Simulation summary

When Al2Cu2Te3Se (C2, #5) is calculated with r2SCAN+rVV10, the volumetric mass density is 5.22 g/cm^3, the decomposition energy ΔE_d (compound minus competing phases) is 13 meV/atom and the E_coh per atom is 3.70 eV per atom.
When the Pt-Ag compound Pt2Ag (P-3m1, #164) is calculated with optB86b-vdW, the volumetric mass density is 17.47 g/cm^3, the decomposition energy ΔE_d (compound minus competing phases) is 30 meV/atom and the density of states at the Fermi level is 1.05 per eV per atom.